Relaxed structures from a DFT study of Mn substituting for Ni at the Σ7 (321)[-111] symmetric tilt grain boundary in CsCl-type NiAl

They can include metastable forms and reference structures, such as a clean host or a free molecule. Learned potentials proposed many of the starting structures, and made any amorphous part.

A slab (Al102MnNi101, net moment 3.7 μB), relaxed in r2SCAN with the first 30 atoms held:
204
Lattice="8.267 -6.1864 0 6.6136 6.1864 0 0 0 38.38" pbc="T T F"
Al 2.469 1.008 17.353
Al 7.429 1.008 17.353
Al 12.389 1.008 17.353
Ni 3.372 -1.266 17.664
Ni 8.333 -1.266 17.664
Ni 13.293 -1.266 17.664
Al 5.861 -1.213 17.665
Al 10.822 -1.213 17.665
Al 7.515 4.973 17.665
Ni 8.164 -5.253 17.869
Ni 4.858 0.933 17.869
Ni 9.818 0.933 17.869
Al 9.157 -3.253 18.703
Ni 6.627 -3.219 18.742
Al 5.85 2.933 18.703
Al 10.81 2.933 18.703
Ni 3.32 2.967 18.742
Ni 8.281 2.967 18.742
Ni 4.914 -1.077 19.807
Ni 9.875 -1.077 19.807
Al 2.439 -1.022 19.806
Al 7.399 -1.022 19.806
Al 12.36 -1.022 19.806
Ni 6.568 5.109 19.807
Al 7.417 -4.951 20.29
Al 4.11 1.235 20.29
Al 9.071 1.235 20.29
Ni 1.628 1.28 20.394
Ni 6.588 1.28 20.394
Ni 11.548 1.28 20.394
Al 2.543 0.921 6.451
Al 7.499 0.938 6.476
Al 12.441 0.938 6.466
Ni 8.256 -5.362 6.592
Ni 4.972 0.875 6.633
Ni 9.931 0.87 6.621
Al 10.873 -1.275 6.939
Al 5.88 -1.261 7.106
Al 7.536 4.912 7.087
Ni 3.395 -1.182 7.3
Ni 8.391 -1.178 7.339
Ni 13.312 -1.194 7.285
Al 9.143 -3.472 7.671
Al 5.861 2.755 7.813
Al 10.826 2.754 7.796
Ni 6.708 -3.43 7.916
Ni 3.387 2.787 7.94
Ni 8.374 2.792 7.922
Ni 1.712 0.563 8.748
Al 4.2 0.537 8.777
Ni 11.612 0.506 8.771
Al 14.123 0.542 8.763
Ni 6.661 0.562 8.766
Al 9.136 0.629 8.767
Mn 10.006 -1.713 9.376
Ni 6.73 4.485 9.442
Al 2.562 -1.671 9.478
Ni 5.022 -1.724 9.456
Al 7.44 -1.675 9.479
Al 12.564 -1.689 9.485
Al 5.89 -3.892 10.224
Ni 8.41 -3.849 10.213
Al 7.543 2.311 10.235
Al 2.612 2.241 10.261
Ni 5.089 2.29 10.262
Ni 10.04 2.324 10.263
Al 0.911 0.083 11.018
Ni 3.397 0.058 11.039
Al 5.869 0.073 11.028
Ni 8.364 0.053 11.004
Ni 13.325 0.09 11.022
Al 10.845 0.116 11.056
Ni 11.643 -2.127 11.74
Al 4.229 -2.12 11.806
Ni 6.696 -2.137 11.778
Al 9.171 -2.128 11.841
Al 5.884 4.07 11.794
Ni 8.36 4.059 11.769
Al 7.531 -4.331 12.546
Ni 6.699 1.863 12.535
Ni 9.999 -4.329 12.557
Al 4.223 1.854 12.557
Al 9.179 1.854 12.552
Ni 11.66 1.878 12.553
Al 2.594 -0.365 13.292
Al 7.554 -0.359 13.286
Al 12.517 -0.362 13.284
Ni 5.083 -0.339 13.337
Ni 10.045 -0.334 13.342
Ni 6.736 5.85 13.327
Al 5.887 -2.558 14.085
Ni 8.365 -2.608 14.14
Al 10.848 -2.56 14.078
Ni 5.055 3.586 14.118
Al 7.537 3.627 14.074
Ni 10.019 3.582 14.132
Ni 6.635 -4.762 14.835
Ni 3.328 1.425 14.837
Ni 8.289 1.425 14.833
Al 9.156 -4.801 14.902
Al 5.851 1.392 14.893
Al 10.812 1.391 14.9
Ni 1.855 -0.796 15.539
Ni 6.814 -0.788 15.539
Ni 11.775 -0.79 15.537
Al 4.278 -0.729 15.576
Al 9.237 -0.73 15.576
Al 5.93 5.453 15.57
Ni 9.987 -3.039 16.347
Ni 6.679 3.149 16.345
Al 7.507 -3.152 16.432
Ni 5.025 -3.039 16.351
Al 4.202 3.038 16.427
Al 9.16 3.037 16.429
Al 4.008 -2.751 21.327
Ni 6.446 -2.78 21.26
Al 8.968 -2.751 21.327
Ni 11.406 -2.78 21.26
Al 5.662 3.436 21.327
Ni 8.099 3.406 21.26
Al 0.785 -0.502 21.992
Ni 3.281 -0.479 21.967
Al 5.745 -0.502 21.992
Ni 8.241 -0.479 21.967
Al 10.705 -0.502 21.992
Ni 13.201 -0.479 21.967
Ni 8.153 -4.515 22.727
Ni 4.846 1.671 22.727
Ni 9.807 1.671 22.727
Al 2.381 1.668 22.752
Al 7.342 1.669 22.752
Al 12.302 1.669 22.752
Ni 4.89 -2.286 23.543
Al 7.353 -2.288 23.515
Ni 9.851 -2.286 23.543
Al 12.314 -2.288 23.515
Ni 6.544 3.9 23.544
Al 9.007 3.899 23.515
Ni 1.589 -0.087 24.286
Al 4.061 -0.08 24.293
Ni 6.55 -0.087 24.286
Al 9.021 -0.08 24.293
Ni 11.51 -0.087 24.286
Al 13.981 -0.08 24.293
Al 9 -4.068 25.035
Al 5.693 2.118 25.035
Al 10.653 2.119 25.035
Ni 6.523 -4.063 25.052
Ni 3.216 2.123 25.051
Ni 8.176 2.123 25.052
Ni 3.231 -1.849 25.814
Al 5.712 -1.846 25.832
Ni 8.191 -1.849 25.814
Al 10.672 -1.846 25.832
Ni 4.884 4.337 25.814
Al 7.365 4.34 25.832
Ni 8.176 -5.825 26.602
Al 2.396 0.36 26.588
Ni 4.869 0.362 26.602
Al 7.356 0.36 26.588
Ni 9.829 0.362 26.602
Al 12.316 0.36 26.588
Ni 4.846 -3.622 27.323
Al 7.336 -3.621 27.339
Ni 9.806 -3.622 27.323
Al 4.029 2.565 27.339
Ni 6.499 2.565 27.324
Al 8.99 2.565 27.339
Al 4.061 -1.401 28.136
Ni 6.554 -1.397 28.135
Al 9.021 -1.401 28.136
Ni 11.514 -1.397 28.135
Al 5.715 4.785 28.136
Ni 8.207 4.789 28.135
Al 9.004 -5.382 28.884
Ni 3.229 0.773 28.905
Al 5.697 0.805 28.884
Ni 8.189 0.773 28.905
Al 10.658 0.805 28.884
Ni 13.149 0.773 28.905
Al 5.677 -3.171 29.576
Ni 8.15 -3.156 29.598
Al 10.637 -3.171 29.576
Ni 4.844 3.03 29.598
Al 7.331 3.016 29.576
Ni 9.804 3.03 29.598
Ni 4.91 -0.939 30.438
Ni 9.87 -0.939 30.438
Ni 6.563 5.247 30.438
Al 2.399 -0.943 30.556
Al 7.359 -0.943 30.556
Al 12.319 -0.943 30.556
Ni 1.573 1.298 31.058
Ni 6.533 1.298 31.058
Ni 11.493 1.298 31.058
Al 7.365 -4.97 31.259
Al 4.058 1.216 31.259
Al 9.019 1.216 31.259
Ni 6.456 -2.83 31.721
Ni 11.416 -2.83 31.721
Ni 8.109 3.356 31.721
Al 4.021 -2.767 31.887
Al 8.982 -2.767 31.886
Al 5.675 3.419 31.886

A slab (Al102MnNi101, net moment 4.1 μB), relaxed in r2SCAN with the first 30 atoms held:
204
Lattice="8.267 -6.1864 0 6.6136 6.1864 0 0 0 38.38" pbc="T T F"
Al 2.469 1.008 17.353
Al 7.429 1.008 17.353
Al 12.389 1.008 17.353
Ni 3.372 -1.266 17.664
Ni 8.333 -1.266 17.664
Ni 13.293 -1.266 17.664
Al 5.861 -1.213 17.665
Al 10.822 -1.213 17.665
Al 7.515 4.973 17.665
Ni 8.164 -5.253 17.869
Ni 4.858 0.933 17.869
Ni 9.818 0.933 17.869
Al 9.157 -3.253 18.703
Ni 6.627 -3.219 18.742
Al 5.85 2.933 18.703
Al 10.81 2.933 18.703
Ni 3.32 2.967 18.742
Ni 8.281 2.967 18.742
Ni 4.914 -1.077 19.807
Ni 9.875 -1.077 19.807
Al 2.439 -1.022 19.806
Al 7.399 -1.022 19.806
Al 12.36 -1.022 19.806
Ni 6.568 5.109 19.807
Al 7.417 -4.951 20.29
Al 4.11 1.235 20.29
Al 9.071 1.235 20.29
Ni 1.628 1.28 20.394
Ni 6.588 1.28 20.394
Ni 11.548 1.28 20.394
Al 2.546 0.943 6.488
Al 7.506 0.943 6.488
Al 12.467 0.943 6.488
Ni 8.287 -5.304 6.647
Ni 4.981 0.883 6.647
Ni 9.941 0.883 6.647
Al 5.888 -1.258 7.114
Al 10.848 -1.258 7.114
Al 7.542 4.929 7.114
Ni 3.403 -1.179 7.312
Ni 8.363 -1.179 7.312
Ni 13.323 -1.179 7.312
Al 9.189 -3.422 7.821
Al 5.882 2.764 7.821
Al 10.843 2.764 7.82
Ni 6.74 -3.413 7.937
Ni 3.433 2.773 7.938
Ni 8.393 2.773 7.937
Al 4.208 0.54 8.791
Al 9.169 0.54 8.791
Al 14.129 0.54 8.791
Ni 1.72 0.553 8.776
Ni 6.68 0.553 8.776
Ni 11.64 0.553 8.776
Al 2.571 -1.677 9.488
Ni 5.059 -1.708 9.463
Al 7.531 -1.677 9.488
Ni 10.02 -1.708 9.464
Al 12.491 -1.677 9.488
Ni 6.713 4.478 9.464
Al 5.896 -3.88 10.235
Al 2.589 2.306 10.235
Al 7.549 2.306 10.235
Ni 8.39 -3.879 10.258
Ni 5.084 2.307 10.258
Ni 10.044 2.307 10.258
Al 0.907 0.08 11.031
Ni 3.385 0.081 11.032
Al 5.867 0.08 11.031
Ni 8.345 0.081 11.032
Al 10.828 0.08 11.031
Ni 13.305 0.081 11.032
Al 4.228 -2.114 11.799
Ni 6.705 -2.129 11.773
Al 9.188 -2.114 11.799
Ni 11.665 -2.129 11.773
Al 5.882 4.072 11.799
Ni 8.358 4.057 11.773
Ni 9.999 -4.316 12.544
Ni 6.692 1.87 12.544
Ni 11.652 1.87 12.544
Al 7.527 -4.33 12.554
Al 4.22 1.856 12.554
Al 9.18 1.856 12.553
Al 2.592 -0.36 13.29
Al 7.552 -0.36 13.29
Al 12.512 -0.36 13.29
Ni 5.08 -0.337 13.335
Ni 10.04 -0.337 13.335
Ni 6.733 5.85 13.335
Al 5.885 -2.558 14.078
Ni 8.365 -2.602 14.127
Al 10.845 -2.558 14.078
Ni 5.058 3.585 14.127
Al 7.538 3.629 14.078
Ni 10.018 3.585 14.127
Ni 6.634 -4.76 14.835
Ni 3.327 1.426 14.835
Ni 8.287 1.426 14.834
Al 9.156 -4.796 14.897
Al 5.85 1.391 14.897
Al 10.81 1.391 14.897
Ni 1.854 -0.791 15.539
Ni 6.814 -0.791 15.54
Ni 11.775 -0.791 15.54
Al 4.277 -0.73 15.575
Al 9.237 -0.73 15.575
Al 5.93 5.457 15.575
Ni 5.026 -3.039 16.346
Ni 9.987 -3.039 16.346
Ni 6.68 3.148 16.346
Al 7.508 -3.149 16.428
Al 4.201 3.037 16.428
Al 9.161 3.037 16.428
Al 4.008 -2.751 21.325
Ni 6.446 -2.781 21.262
Al 8.968 -2.752 21.329
Ni 11.405 -2.782 21.26
Al 5.66 3.437 21.326
Ni 8.098 3.407 21.256
Al 0.785 -0.5 21.992
Ni 3.281 -0.476 21.965
Al 5.745 -0.503 21.99
Ni 8.24 -0.48 21.966
Al 10.705 -0.505 21.994
Ni 13.203 -0.479 21.969
Ni 8.154 -4.515 22.734
Ni 4.846 1.672 22.723
Al 7.34 1.669 22.747
Ni 9.805 1.671 22.724
Al 2.382 1.67 22.756
Al 12.302 1.666 22.755
Ni 4.888 -2.287 23.54
Al 7.353 -2.29 23.517
Ni 9.849 -2.291 23.55
Al 12.312 -2.29 23.519
Ni 6.543 3.902 23.539
Al 9.005 3.9 23.509
Ni 1.59 -0.086 24.286
Al 4.06 -0.078 24.289
Ni 6.547 -0.085 24.281
Al 9.02 -0.083 24.289
Ni 11.509 -0.093 24.292
Al 13.981 -0.081 24.3
Al 9.002 -4.071 25.05
Al 5.693 2.122 25.032
Ni 8.175 2.124 25.04
Al 10.654 2.115 25.029
Ni 6.524 -4.066 25.059
Ni 3.217 2.119 25.063
Ni 8.19 -1.852 25.816
Al 10.67 -1.855 25.841
Ni 3.233 -1.849 25.801
Al 5.712 -1.847 25.822
Ni 4.881 4.333 25.82
Al 7.362 4.343 25.824
Ni 8.18 -5.829 26.621
Al 2.399 0.36 26.595
Ni 4.877 0.364 26.594
Al 7.356 0.363 26.579
Ni 9.824 0.355 26.592
Al 12.317 0.353 26.592
Ni 4.846 -3.62 27.31
Al 7.339 -3.625 27.349
Ni 6.502 2.575 27.316
Al 8.989 2.568 27.319
Ni 9.808 -3.633 27.352
Al 4.032 2.562 27.352
Al 4.061 -1.402 28.121
Ni 6.549 -1.394 28.115
Al 9.019 -1.407 28.136
Ni 11.514 -1.41 28.148
Ni 8.198 4.793 28.117
Al 5.713 4.785 28.156
Al 9.007 -5.38 28.932
Ni 3.228 0.782 28.93
Al 5.703 0.81 28.876
Ni 8.194 0.784 28.887
Al 10.662 0.792 28.857
Ni 13.151 0.765 28.906
Al 5.676 -3.176 29.566
Ni 8.153 -3.153 29.614
Al 10.624 -3.183 29.61
Ni 4.834 3.028 29.618
Al 7.329 3.033 29.568
Ni 9.806 2.993 29.566
Ni 4.921 -0.951 30.42
Ni 9.873 -0.935 30.432
Al 2.444 -1.024 30.455
Al 7.346 -0.923 30.515
Ni 6.576 5.279 30.504
Al 12.305 -0.969 30.569
Ni 6.578 1.328 31.042
Ni 11.444 1.283 31.03
Al 7.231 -4.949 31.26
Al 4.179 1.199 31.267
Al 9.012 1.214 31.26
Mn 1.563 1.172 31.562
Ni 6.43 -2.789 31.72
Ni 8.119 3.369 31.722
Ni 11.362 -2.901 31.77
Al 4.015 -2.78 31.875
Al 8.913 -2.606 31.932
Al 5.686 3.421 31.905

A slab (Al102MnNi101, net moment 3.6 μB), relaxed in r2SCAN with the first 30 atoms held:
204
Lattice="8.267 -6.1864 0 6.6136 6.1864 0 0 0 38.38" pbc="T T F"
Al 2.469 1.008 17.353
Al 7.429 1.008 17.353
Al 12.389 1.008 17.353
Ni 3.372 -1.266 17.664
Ni 8.333 -1.266 17.664
Ni 13.293 -1.266 17.664
Al 5.861 -1.213 17.665
Al 10.822 -1.213 17.665
Al 7.515 4.973 17.665
Ni 8.164 -5.253 17.869
Ni 4.858 0.933 17.869
Ni 9.818 0.933 17.869
Al 9.157 -3.253 18.703
Ni 6.627 -3.219 18.742
Al 5.85 2.933 18.703
Al 10.81 2.933 18.703
Ni 3.32 2.967 18.742
Ni 8.281 2.967 18.742
Ni 4.914 -1.077 19.807
Ni 9.875 -1.077 19.807
Al 2.439 -1.022 19.806
Al 7.399 -1.022 19.806
Al 12.36 -1.022 19.806
Ni 6.568 5.109 19.807
Al 7.417 -4.951 20.29
Al 4.11 1.235 20.29
Al 9.071 1.235 20.29
Ni 1.628 1.28 20.394
Ni 6.588 1.28 20.394
Ni 11.548 1.28 20.394
Al 2.546 0.943 6.488
Al 7.506 0.943 6.488
Al 12.466 0.943 6.488
Ni 8.287 -5.303 6.647
Ni 4.98 0.883 6.647
Ni 9.94 0.883 6.647
Al 5.888 -1.258 7.114
Al 10.848 -1.258 7.114
Al 7.541 4.929 7.114
Ni 3.403 -1.179 7.312
Ni 8.363 -1.179 7.312
Ni 13.323 -1.179 7.312
Al 9.189 -3.422 7.82
Al 5.882 2.764 7.82
Al 10.842 2.764 7.82
Ni 6.739 -3.413 7.937
Ni 3.433 2.773 7.937
Ni 8.393 2.773 7.937
Al 4.208 0.54 8.791
Al 9.168 0.54 8.791
Al 14.128 0.54 8.791
Ni 1.719 0.553 8.775
Ni 6.68 0.553 8.775
Ni 11.64 0.553 8.775
Al 2.571 -1.677 9.488
Ni 5.059 -1.708 9.463
Al 7.531 -1.677 9.488
Ni 10.019 -1.708 9.463
Al 12.491 -1.677 9.488
Ni 6.713 4.478 9.463
Al 5.895 -3.88 10.235
Al 2.588 2.306 10.235
Al 7.549 2.306 10.235
Ni 8.39 -3.879 10.258
Ni 5.083 2.307 10.258
Ni 10.043 2.307 10.258
Al 0.907 0.08 11.031
Ni 3.385 0.081 11.031
Al 5.867 0.08 11.031
Ni 8.345 0.081 11.031
Al 10.827 0.08 11.031
Ni 13.305 0.081 11.031
Al 4.228 -2.114 11.799
Ni 6.704 -2.129 11.773
Al 9.188 -2.114 11.799
Ni 11.664 -2.129 11.773
Al 5.882 4.072 11.799
Ni 8.358 4.057 11.773
Ni 9.999 -4.316 12.544
Ni 6.692 1.87 12.544
Ni 11.652 1.87 12.544
Al 7.527 -4.33 12.554
Al 4.22 1.856 12.554
Al 9.18 1.856 12.553
Al 2.591 -0.36 13.29
Al 7.552 -0.36 13.29
Al 12.512 -0.36 13.29
Ni 5.079 -0.337 13.335
Ni 10.039 -0.337 13.335
Ni 6.733 5.85 13.335
Al 5.884 -2.558 14.078
Ni 8.364 -2.602 14.127
Al 10.844 -2.558 14.078
Ni 5.058 3.584 14.127
Al 7.538 3.629 14.078
Ni 10.018 3.584 14.127
Ni 6.634 -4.76 14.834
Ni 3.327 1.426 14.834
Ni 8.287 1.426 14.834
Al 9.156 -4.796 14.897
Al 5.849 1.391 14.897
Al 10.81 1.39 14.897
Ni 1.854 -0.791 15.539
Ni 6.814 -0.791 15.539
Ni 11.774 -0.791 15.54
Al 4.277 -0.73 15.575
Al 9.237 -0.73 15.575
Al 5.93 5.457 15.575
Ni 5.026 -3.038 16.346
Ni 9.986 -3.039 16.346
Ni 6.68 3.148 16.346
Al 7.508 -3.149 16.428
Al 4.201 3.037 16.428
Al 9.161 3.037 16.428
Al 4.008 -2.75 21.327
Ni 6.446 -2.78 21.26
Al 8.968 -2.75 21.326
Ni 11.405 -2.78 21.26
Al 5.662 3.436 21.328
Ni 8.1 3.405 21.26
Al 0.785 -0.503 21.992
Ni 3.281 -0.479 21.968
Al 5.746 -0.502 21.993
Ni 8.241 -0.478 21.967
Al 10.706 -0.502 21.991
Ni 13.201 -0.478 21.967
Ni 8.153 -4.516 22.726
Ni 4.846 1.672 22.729
Ni 9.806 1.671 22.727
Al 2.382 1.668 22.75
Al 7.342 1.669 22.754
Al 12.302 1.669 22.752
Ni 4.89 -2.287 23.542
Al 7.353 -2.287 23.514
Ni 9.851 -2.285 23.541
Al 12.314 -2.288 23.516
Ni 6.543 3.9 23.545
Al 9.006 3.897 23.516
Ni 1.589 -0.088 24.284
Al 4.061 -0.081 24.294
Ni 6.551 -0.087 24.291
Al 9.021 -0.08 24.293
Ni 11.51 -0.087 24.284
Al 13.98 -0.081 24.292
Al 8.999 -4.067 25.03
Ni 3.216 2.123 25.05
Al 5.695 2.118 25.039
Al 10.655 2.118 25.036
Ni 6.523 -4.062 25.054
Ni 8.178 2.12 25.058
Ni 3.23 -1.853 25.813
Al 5.714 -1.844 25.833
Ni 8.192 -1.849 25.813
Al 10.675 -1.844 25.832
Ni 4.886 4.335 25.818
Al 7.365 4.34 25.831
Ni 8.176 -5.822 26.596
Al 2.395 0.356 26.582
Ni 4.87 0.36 26.603
Al 7.357 0.36 26.599
Ni 9.829 0.36 26.597
Al 12.317 0.357 26.587
Ni 4.857 -3.617 27.319
Al 7.342 -3.616 27.347
Ni 9.806 -3.623 27.306
Al 4.032 2.566 27.334
Ni 6.503 2.565 27.333
Al 8.989 2.563 27.345
Al 4.062 -1.409 28.129
Ni 6.555 -1.397 28.147
Al 9.017 -1.406 28.128
Al 5.713 4.786 28.135
Ni 8.202 4.785 28.134
Ni 11.504 -1.393 28.161
Al 9 -5.376 28.872
Ni 3.23 0.759 28.89
Al 5.696 0.802 28.888
Ni 8.196 0.765 28.941
Al 10.662 0.827 28.862
Ni 13.155 0.788 28.903
Al 5.673 -3.176 29.591
Al 10.641 -3.218 29.554
Ni 8.158 -3.137 29.629
Ni 4.838 3.022 29.591
Al 7.326 3.018 29.592
Ni 9.799 3.035 29.6
Ni 4.881 -0.951 30.435
Ni 6.586 5.26 30.432
Al 2.407 -0.936 30.535
Al 7.287 -0.94 30.587
Al 12.43 -0.945 30.558
Mn 9.906 -0.94 30.665
Ni 1.57 1.275 31.05
Ni 6.496 1.312 31.073
Ni 11.442 1.264 31.061
Al 7.345 -4.977 31.257
Al 4.041 1.223 31.254
Al 8.945 1.332 31.326
Ni 11.361 -2.8 31.709
Ni 8.071 3.448 31.749
Ni 6.423 -2.842 31.752
Al 4.003 -2.757 31.9
Al 5.649 3.421 31.898
Al 8.912 -2.921 32.023
